First-principles data

HfTi5C3N3 (No. 8), under biaxial strain of +3.6% in the (100) plane, other dimensions fixed by AM05 -> density of states within about 0.4 eV of the Fermi energy 0.339 states/eV per atom
SnMoSe4 (No. 164) by r2SCAN+rVV10 -> density of states within about 0.4 eV of the Fermi energy 0.229 states/eV per atom
Si5GeP8 (Pm) by DFT-PBEsol -> density of states within about 0.4 eV of the Fermi energy 0.142 states/eV per atom
MoV3O8 (No. 8) by vdW-DF-C09 -> density of states within about 0.4 eV of the Fermi energy 0.415 states/eV per atom
W3VS8 (No. 187), (0001) plane strained biaxially by -1.5% by DFT (LDA) -> density of states within about 0.4 eV of the Fermi energy 0.206 states/eV per atom
CoNi3Si8 (P4/mmm), +3.38% shear strain between [110] and [001] by DFT-r2SCAN -> density of states within about 0.4 eV of the Fermi energy 0.154 states/eV per atom
Hf3Zr5Si8 (No. 6) by rVV10 -> density of states within about 0.4 eV of the Fermi energy 0.306 states/eV per atom
indium metal (No. 166) by r2SCAN+SOC (remark: doubtful) -> density of states within about 0.4 eV of the Fermi energy 0.420 states/eV per atom
Hf4S2Se3Te3 (P3m1), on the lattice of Ti4S2Se3Te3 by optB88-vdW -> density of states within about 0.4 eV of the Fermi energy 0.486 states/eV per atom
FePt2Ni9 (P4/mmm), +2% uniaxial strain along [001], other dimensions held by DFT (LDA) -> density of states within about 0.4 eV of the Fermi energy 1.417 states/eV per atom, spin polarisation near the Fermi level -47.69 %, largest on-site spin moment 2.831 μ_B
Ta2WMoSe8 (No. 156) by PBE+D3(BJ) -> density of states within about 0.4 eV of the Fermi energy 0.352 states/eV per atom
BaSrHf2Ag4Bi4 (No. 160) by DFT-PBE (remark: doubtful) -> density of states within about 0.4 eV of the Fermi energy 0.546 states/eV per atom
Sn (Pm-3m) by DFT-PBE -> density of states within about 0.4 eV of the Fermi energy 0.582 states/eV per atom, highest zone-center phonon frequency of the computed cell 107.8 cm-1
TaW3O8 (Pmmm), -0.75% biaxial strain in the (100) plane by DFT-PBE -> density of states within about 0.4 eV of the Fermi energy 0.401 states/eV per atom, energy difference ΔE with respect to the unstrained lattice 2.585 meV/atom, average in-plane stress (σ_xx + σ_yy)/2 (tensile > 0) -4.417 GPa
Mo3SnS8 (No. 44), under biaxial strain of +2.25% in the (010) plane, other dimensions fixed by PBE+D3(BJ) -> density of states within about 0.4 eV of the Fermi energy 0.223 states/eV per atom, energy difference ΔE with respect to the unstrained lattice 12.66 meV/atom, average in-plane stress (σ_xx + σ_yy)/2 (tensile > 0) 4.630 GPa
Ge9Si2C5 (No. 6), 12 GPa by DFT-r2SCAN -> density of states within about 0.4 eV of the Fermi energy 0.240 states/eV per atom
Ru2Co3Si10 (No. 166) by DFT-r2SCAN -> density of states within about 0.4 eV of the Fermi energy 0.356 states/eV per atom
Mg2VO4 (Fd-3m), spins alternating (001) planes by DFT-PBEsol (remark: doubtful: the average over energy may be far from the value at the Fermi level itself, and can even change the other way) -> density of states within about 0.4 eV of the Fermi energy 0.383 states/eV per atom
NbWMo2S8 (No. 25), under +4.5% shear between [100] and [001] by DFT (LDA) -> density of states within about 0.4 eV of the Fermi energy 0.295 states/eV per atom
Nb4Co7Cu (No. 10), +1.5% uniaxial deformation along [001] by DFT-PBEsol -> density of states within about 0.4 eV of the Fermi energy 1.462 states/eV per atom, energy difference ΔE with respect to the unstrained lattice 2.364 meV/atom, axial stress under uniaxial loading (tensile positive) 3.822 GPa
Pd4Se3S5 (No. 146), (0001) plane strained biaxially by +0.8% by DFT-PBEsol -> density of states within about 0.4 eV of the Fermi energy 0.579 states/eV per atom, energy difference ΔE with respect to the unstrained lattice 0.756 meV/atom, average in-plane stress (σ_xx + σ_yy)/2 (tensile > 0) 1.034 GPa
WMoTa2S8 (No. 156), (0001) plane strained biaxially by -1% by PBE+D3(BJ) -> density of states within about 0.4 eV of the Fermi energy 0.314 states/eV per atom, energy difference ΔE with respect to the unstrained lattice 3.427 meV/atom, average in-plane stress (σ_xx + σ_yy)/2 (tensile > 0) -2.877 GPa
WMoTe4 (P21/m), +3% shear strain between [010] and [001] by DFT-PBE -> density of states within about 0.4 eV of the Fermi energy 0.329 states/eV per atom
Pt2Ge (Pnma) by DFT-PBEsol -> density of states within about 0.4 eV of the Fermi energy 0.242 states/eV per atom
Nb3TaCo12 (No. 123) by WC -> density of states within about 0.4 eV of the Fermi energy 1.086 states/eV per atom
Si6C (No. 160) by DFT-r2SCAN -> density of states within about 0.4 eV of the Fermi energy 0.078 states/eV per atom
WNb3Se2Te6 (No. 156) by DFT-r2SCAN (remark: doubtful) -> density of states within about 0.4 eV of the Fermi energy 0.604 states/eV per atom
MgTi4O8 (R-3m) by DFT-PBE -> density of states within about 0.4 eV of the Fermi energy 0.336 states/eV per atom
HfZrNb2O8 (No. 25), 7.5 GPa by DFT-PBE (remark: doubtful) -> density of states within about 0.4 eV of the Fermi energy 0.522 states/eV per atom
Zr6C5N (No. 12), constrained to the Ti6C5N lattice by DFT (LDA) -> density of states within about 0.4 eV of the Fermi energy 0.181 states/eV per atom
V3S4 (C2/m), spins ferromagnetic by DFT-PBEsol -> density of states within about 0.4 eV of the Fermi energy 0.588 states/eV per atom, spin polarisation near the Fermi level 17.16 %, largest on-site spin moment 1.643 μ_B
Fe3TeO6 (No. 148) by LAK (remark: not the ground state) -> density of states within about 0.4 eV of the Fermi energy 0.267 states/eV per atom, spin polarisation near the Fermi level -91.26 %, largest on-site spin moment 3.740 μ_B